First-principles data

| formula | space group | method | result |
|---|---|---|---|
| monoclinic Ba2Bi2O5 | No. 14 | r²SCAN | conduction-band density of states effective mass 0.62 m_e; m*_DOS,h 1.74 m_e; smallest splitting between the lowest and next conduction bands near the conduction band minimum 0.95 eV; electron effective mass in the lightest direction 0.45 m_e; heaviest principal electron mass 0.77 m_e; energy of the lowest opposite-spin conduction state above the conduction band minimum 0.00 eV |
| ilmenite-type NaBiO3 | - | r²SCAN | conduction-band density of states effective mass 0.40 m_e; m*_DOS,h 25.22 m_e; smallest splitting between the lowest and next conduction bands near the conduction band minimum 2.36 eV; electron effective mass in the lightest direction 0.37 m_e; heaviest principal electron mass 0.52 m_e; energy of the lowest opposite-spin conduction state above the conduction band minimum 0.00 eV |
| hexagonal CsHg(NO3)Cl2 | No. 194 | r2SCAN+rVV10 | conduction-band density of states effective mass 1.09 m_e; m*_DOS,h 30.09 m_e; smallest splitting between the lowest and next conduction bands near the conduction band minimum 0.22 eV; electron effective mass in the lightest direction 0.80 m_e; heaviest principal electron mass 1.38 m_e; energy of the lowest opposite-spin conduction state above the conduction band minimum 0.00 eV |
| NbGe38Sb7I8 | R3 | r2SCAN, without spin-orbit coupling, at 300 K | conduction-band density of states effective mass 4.03 m_e; m*_DOS,h 2.83 m_e |
| rhombohedral TlGaF6 | No. 148 | r2SCAN+rVV10 | conduction-band density of states effective mass 0.56 m_e; m*_DOS,h 10.47 m_e; electron effective mass in the lightest direction 0.53 m_e; heaviest principal electron mass 0.60 m_e; energy of the lowest opposite-spin conduction state above the conduction band minimum 0.00 eV; smallest energy separation to the next band among states near the valence band maximum 0.04 eV |
| ScGaO3 | C2/m | r2SCAN+rVV10 | conduction-band density of states effective mass 0.47 m_e; m*_DOS,h 5.44 m_e; smallest splitting between the lowest and next conduction bands near the conduction band minimum 0.49 eV; electron effective mass in the lightest direction 0.42 m_e; heaviest principal electron mass 0.59 m_e; energy of the lowest opposite-spin conduction state above the conduction band minimum 0.00 eV |
| monoclinic SiTeS | No. 14 | r2SCAN+rVV10, without spin-orbit coupling, at 300 K | conduction-band density of states effective mass 2.18 m_e; m*_DOS,h 4.73 m_e |
| monoclinic Ca2Ge3O8 | No. 12 | r²SCAN | conduction-band density of states effective mass 0.40 m_e; m*_DOS,h 9.54 m_e; smallest splitting between the lowest and next conduction bands near the conduction band minimum 2.88 eV; electron effective mass in the lightest direction 0.32 m_e; heaviest principal electron mass 0.50 m_e; energy of the lowest opposite-spin conduction state above the conduction band minimum 0.00 eV |
| cubic NaPaO3 | No. 221 | r²SCAN | conduction-band density of states effective mass 2.97 m_e; m*_DOS,h 2.29 m_e; smallest splitting between the lowest and next conduction bands near the conduction band minimum 0.39 eV; electron effective mass in the lightest direction 3.27 m_e; heaviest principal electron mass 3.27 m_e; energy of the lowest opposite-spin conduction state above the conduction band minimum 0.00 eV |
| orthorhombic CsCuSe | No. 51 | r2SCAN, without spin-orbit coupling, at 300 K | conduction-band density of states effective mass 0.43 m_e; m*_DOS,h 3.04 m_e |
| rhombohedral MgTiN2 | No. 166 | r²SCAN | conduction-band density of states effective mass 1.30 m_e; m*_DOS,h 1.00 m_e; smallest splitting between the lowest and next conduction bands near the conduction band minimum 2.33 eV; electron effective mass in the lightest direction 0.45 m_e; heaviest principal electron mass 0.59 m_e; energy of the lowest opposite-spin conduction state above the conduction band minimum 0.00 eV |
| rhombohedral Zn3Al2Se6 | No. 146 | a calculation of effective masses (r2SCAN on HSE06's structure, without spin-orbit coupling) | conduction-band density of states effective mass 0.18 m_e; m*_DOS,h 3.18 m_e; direction-averaged hole mass 1.10 m_e; smallest splitting between the lowest and next conduction bands near the conduction band minimum 0.84 eV; electron effective mass in the lightest direction 0.17 m_e; heaviest principal electron mass 0.19 m_e |
| MgSc2Se4 spinel | - | r2SCAN+rVV10, without spin-orbit coupling, at 300 K | conduction-band density of states effective mass 0.53 m_e; m*_DOS,h 1.93 m_e |
| tetragonal Mg2CdZnS4 | No. 121 | r²SCAN | conduction-band density of states effective mass 0.24 m_e; m*_DOS,h 2.73 m_e; smallest splitting between the lowest and next conduction bands near the conduction band minimum 1.07 eV; electron effective mass in the lightest direction 0.24 m_e; heaviest principal electron mass 0.26 m_e; energy of the lowest opposite-spin conduction state above the conduction band minimum 0.00 eV |
| orthorhombic Nd3NS3 | No. 62 | r2SCAN+rVV10 | conduction-band density of states effective mass 0.57 m_e; m*_DOS,h 1.13 m_e; smallest splitting between the lowest and next conduction bands near the conduction band minimum 0.36 eV; electron effective mass in the lightest direction 0.32 m_e; heaviest principal electron mass 0.82 m_e; energy of the lowest opposite-spin conduction state above the conduction band minimum 0.00 eV |
| orthorhombic In2AlN3 | No. 36 | r²SCAN | conduction-band density of states effective mass 0.15 m_e; m*_DOS,h 1.55 m_e; smallest splitting between the lowest and next conduction bands near the conduction band minimum 2.41 eV; electron effective mass in the lightest direction 0.15 m_e; heaviest principal electron mass 0.17 m_e; energy of the lowest opposite-spin conduction state above the conduction band minimum 0.00 eV |
| orthorhombic Li2SnTeO6 | No. 34 | r²SCAN | conduction-band density of states effective mass 0.45 m_e; m*_DOS,h 3.75 m_e; smallest splitting between the lowest and next conduction bands near the conduction band minimum 1.62 eV; electron effective mass in the lightest direction 0.40 m_e; heaviest principal electron mass 0.59 m_e; energy of the lowest opposite-spin conduction state above the conduction band minimum 0.00 eV |
| orthorhombic Mg2GeSiN4 | No. 31 | a calculation of effective masses (r2SCAN on HSE06's structure, without spin-orbit coupling) | conduction-band density of states effective mass 0.32 m_e; m*_DOS,h 4.53 m_e; direction-averaged hole mass 1.61 m_e; smallest splitting between the lowest and next conduction bands near the conduction band minimum 1.63 eV; electron effective mass in the lightest direction 0.23 m_e; heaviest principal electron mass 0.40 m_e |
| SrSiN2 | P21/c | r²SCAN | conduction-band density of states effective mass 0.46 m_e; m*_DOS,h 1.68 m_e; smallest splitting between the lowest and next conduction bands near the conduction band minimum 0.49 eV; electron effective mass in the lightest direction 0.34 m_e; heaviest principal electron mass 0.59 m_e; energy of the lowest opposite-spin conduction state above the conduction band minimum 0.00 eV |
| Be4TeO7 | F-43m | a calculation of effective masses (r2SCAN on HSE06's structure, without spin-orbit coupling) | conduction-band density of states effective mass 0.35 m_e; m*_DOS,h 6.16 m_e; direction-averaged hole mass 2.57 m_e; electron effective mass in the lightest direction 0.35 m_e; heaviest principal electron mass 0.35 m_e; energy of the lowest opposite-spin conduction state above the conduction band minimum 0.00 eV |
| chalcopyrite BeSnAs2 | - | r2SCAN+rVV10 | conduction-band density of states effective mass 0.66 m_e; m*_DOS,h 0.75 m_e; smallest splitting between the lowest and next conduction bands near the conduction band minimum 0.06 eV; electron effective mass in the lightest direction 0.23 m_e; heaviest principal electron mass 1.45 m_e; energy of the lowest opposite-spin conduction state above the conduction band minimum 0.00 eV |
| wolframite InNbO4 | - | r2SCAN+rVV10 | conduction-band density of states effective mass 3.38 m_e; m*_DOS,h 4.17 m_e; smallest splitting between the lowest and next conduction bands near the conduction band minimum 0.07 eV; electron effective mass in the lightest direction 1.30 m_e; heaviest principal electron mass 2.22 m_e; energy of the lowest opposite-spin conduction state above the conduction band minimum 0.00 eV |
| NaBi5Ta4O18 | Cm | r2SCAN+rVV10 | conduction-band density of states effective mass 1.92 m_e; m*_DOS,h 3.95 m_e; smallest splitting between the lowest and next conduction bands near the conduction band minimum 0.00 eV; electron effective mass in the lightest direction 0.52 m_e; energy of the lowest opposite-spin conduction state above the conduction band minimum 0.00 eV; vertical energy gap from the conduction band edge to the next band up 0.02 eV |
| monoclinic RbCuZrTe3 | No. 11 | r2SCAN+rVV10 | conduction-band density of states effective mass 1.40 m_e; m*_DOS,h 0.93 m_e; smallest splitting between the lowest and next conduction bands near the conduction band minimum 0.09 eV; electron effective mass in the lightest direction 0.24 m_e; heaviest principal electron mass 6.05 m_e; energy of the lowest opposite-spin conduction state above the conduction band minimum 0.00 eV |
| AgCu2AsS4 | I-42m | r²SCAN | conduction-band density of states effective mass 0.15 m_e; m*_DOS,h 0.71 m_e; smallest splitting between the lowest and next conduction bands near the conduction band minimum 1.46 eV; electron effective mass in the lightest direction 0.14 m_e; heaviest principal electron mass 0.20 m_e; energy of the lowest opposite-spin conduction state above the conduction band minimum 0.00 eV |
| ilmenite-type ZnGeO3 | - | r²SCAN | conduction-band density of states effective mass 0.25 m_e; m*_DOS,h 10.38 m_e; smallest splitting between the lowest and next conduction bands near the conduction band minimum 3.65 eV; electron effective mass in the lightest direction 0.25 m_e; heaviest principal electron mass 0.26 m_e; energy of the lowest opposite-spin conduction state above the conduction band minimum 0.00 eV |
| monoclinic SrSeO3 | No. 11 | r²SCAN | conduction-band density of states effective mass 2.98 m_e; m*_DOS,h 4.19 m_e; smallest splitting between the lowest and next conduction bands near the conduction band minimum 0.52 eV; electron effective mass in the lightest direction 1.16 m_e; heaviest principal electron mass 4.21 m_e; energy of the lowest opposite-spin conduction state above the conduction band minimum 0.00 eV |
| 2H delafossite YCuO2 | - | r²SCAN | conduction-band density of states effective mass 1.85 m_e; m*_DOS,h 12.77 m_e; smallest splitting between the lowest and next conduction bands near the conduction band minimum 0.48 eV; electron effective mass in the lightest direction 0.78 m_e; heaviest principal electron mass 0.94 m_e; energy of the lowest opposite-spin conduction state above the conduction band minimum 0.00 eV |
| spinel ZnGa2O4 | - | r2SCAN+rVV10 | conduction-band density of states effective mass 0.26 m_e; m*_DOS,h 13.07 m_e; smallest splitting between the lowest and next conduction bands near the conduction band minimum 3.51 eV; electron effective mass in the lightest direction 0.27 m_e; heaviest principal electron mass 0.27 m_e; energy of the lowest opposite-spin conduction state above the conduction band minimum 0.00 eV |
| IrTaO4 | I41md | r2SCAN+rVV10 | conduction-band density of states effective mass 6.86 m_e; m*_DOS,h 2.01 m_e; smallest splitting between the lowest and next conduction bands near the conduction band minimum 0.12 eV; electron effective mass in the lightest direction 1.49 m_e; heaviest principal electron mass 2.94 m_e; energy of the lowest opposite-spin conduction state above the conduction band minimum 0.00 eV |
| NaScHfO4 | Pmc21 | r2SCAN+rVV10 | conduction-band density of states effective mass 1.90 m_e; m*_DOS,h 3.12 m_e; smallest splitting between the lowest and next conduction bands near the conduction band minimum 0.03 eV; electron effective mass in the lightest direction 0.65 m_e; heaviest principal electron mass 8.55 m_e; energy of the lowest opposite-spin conduction state above the conduction band minimum 0.00 eV |
| wurtzite GaP | No. 186 | r2SCAN, without spin-orbit coupling, at 300 K | conduction-band density of states effective mass 1.05 m_e; m*_DOS,h 0.98 m_e |